Computed values

* aluminium monotelluride [R-3m]: rev-vdW-DF2 computed direct gap E_g,dir 1.349 eV
* Sn4Se7S [Cm]: HSE computed direct gap E_g,dir 1.272 eV
* NaGeCl3 [R3c], +0.75% biaxial strain in the (0001) plane: LDA computed direct gap E_g,dir 3.771 eV
* Ge2N2O [Imm2], +1.6% biaxial strain parallel to (001): SCAN0 computed direct gap E_g,dir 5.201 eV
* Ga3AlPAs3 [Amm2]: DD-r2SCANH computed direct gap E_g,dir 1.887 eV
* LiHfPtIn [F-43m]: GGA-PBEsol computed direct gap E_g,dir 1.889 eV
* Pb2MgSSe2 [Imm2]: HISS computed direct gap E_g,dir 1.870 eV, harmonic mean of the directional hole effective masses 0.219 m₀
* KNaHgTe2 [I-4m2]: HSE12 computed direct gap E_g,dir 1.120 eV
* Sr4Zn3HgAs4 [P1]: HSE (remark: doubtful) computed direct gap E_g,dir 1.429 eV
* W2TiS5Te [Cm]: HSE06+D3(BJ) computed direct gap E_g,dir 0.768 eV
* NbRhSi [F-43m]: revM06 computed direct gap E_g,dir 3.095 eV
* HfSi3C4 [P-4m2]: DD-RSH-CAM computed direct gap E_g,dir 1.834 eV